DFT results

PBEsol run on CuBS2 (I-42d) finished: G_Hill = 67.35 GPa, E_Hill = 171.8 GPa, C11 = 190.8 GPa, C12 = 98.42 GPa, C13 = 97.11 GPa, C33 = 180.2 GPa
vdW-DF2 run on Mo2SeTe3 (Pm) finished: E_f = -0.24 eV/atom
HSE06 run on GaYO₃ (Pcca) finished: computed band gap = 5.28 eV
PBEsol run on In₂Ir (I4/mcm) finished: lowest optical phonon frequency at Γ (imaginary shown as negative) = 64.54 cm⁻¹, ρph(300 K) in the ab plane = 15.20 μΩ·cm, phonon contribution to the c-axis resistivity at room temperature = 25.92 μΩ·cm, electron-phonon coupling constant λ = 0.632, electronic mean free path at room temperature = 6.638 nm